Calculated properties

| formula | symmetry | system | method | remark | result |
|---|---|---|---|---|---|
| Ag4Al7 | P1 | neutral interstitial N, calculated in a cell of 33 atoms | DFT (r2SCAN) | - | density of states within about 0.4 eV of the Fermi level 0.290 states/eV per atom |
| Ti5Te4 | I4/m | Cl-on-Te substitution, 1-in-12 replacement | BEEF-vdW | - | density of states within about 0.4 eV of the Fermi level 0.879 states/eV per atom |
| Mg2Sc2Pd | I4/mmm | - | revTPSS | doubtful: the average over energy may be far from the value at the Fermi level itself, and can even change the other way | density of states within about 0.4 eV of the Fermi level 0.794 states/eV per atom |
| Sr2Ir5Ge4 | Fmmm | neutral Ir vacancy (site 2 of 3), 33-atom cell | DFT (PBEsol) | - | density of states within about 0.4 eV of the Fermi level 0.406 states/eV per atom |
| ordered Sn3.5Ge0.5Si3C | Pm | - | DFT (r2SCAN) | - | density of states within about 0.4 eV of the Fermi level 0.104 states/eV per atom; energy of mixing from Ge4Si3C and Sn4Si3C in the R3m structure -0.208 meV/atom |
| La6PdIn2 | P-62m | - | DFT (r2SCAN) | - | density of states within about 0.4 eV of the Fermi level 1.256 states/eV per atom |
| ordered MoVS1.5Se2.5 | Pm | Nb-on-Mo substitution (next to 4 S and 2 Se), 1-in-4 replacement | MVS | doubtful: the cells may be in different spin or electronic states, so their differences needn't come from the stated change | density of states within about 0.4 eV of the Fermi level 0.442 states/eV per atom; net spin moment of the cell 3.611 μB |
| Ti4C2SSe | P-6m2 | As substituting for S, 1 in 4 | DFT (PBEsol) | - | density of states within about 0.4 eV of the Fermi level 0.296 states/eV per atom |
| scandium monotelluride | P63/mmc | Bi-on-Sc substitution, 1-in-16 replacement | DFT (r2SCAN) | - | density of states within about 0.4 eV of the Fermi level 0.682 states/eV per atom |
| antiperovskite Cr3GaN | Pm-3m | - | AM05 | - | density of states within about 0.4 eV of the Fermi level 1.073 states/eV per atom |
| LaIrPtGa2 | Cmme | Au substituting for Pt, 1 in 6 | DFT (r2SCAN) | - | density of states within about 0.4 eV of the Fermi level 0.480 states/eV per atom |
| Ba3BiO | Pm-3m | In-on-Bi substitution, 1-in-8 replacement | hybrid DFT (HSE06) | doubtful | density of states within about 0.4 eV of the Fermi level 0.491 states/eV per atom |
| CrRh | P4/mmm | - | hybrid DFT (HSE06) | - | density of states within about 0.4 eV of the Fermi level 0.528 states/eV per atom |
| Mn2CoGe | P4/mmm | neutral Co vacancy defect, calculated in a cell of 32 atoms | DFT (PBEsol) | - | density of states within about 0.4 eV of the Fermi level 0.985 states/eV per atom; spin polarisation near the Fermi level -0.01 %; net spin moment of the cell 41.78 μB; largest spin moment on one atom 2.310 μB |
| ZrVB4 | P6/mmm | Hf-on-Zr substitution, 1-in-4 replacement | optB88-vdW | - | density of states within about 0.4 eV of the Fermi level 0.347 states/eV per atom |
| HfMoCr4 | F-43m | Zr-on-Hf substitution, 1-in-4 replacement | DFT (PBEsol) | - | density of states within about 0.4 eV of the Fermi level 1.102 states/eV per atom |